First-principles data

At the DFT (r2SCAN) level, the (10-10) surface of Al2C (P63/mmc) shows an E<sub>vac</sub> − E<sub>F</sub> of 3.3 eV. According to hybrid DFT (HSE06), Ca<sub>5</sub>CdO<sub>6</sub> (C2/m) has a calculated band gap of 4.7 eV.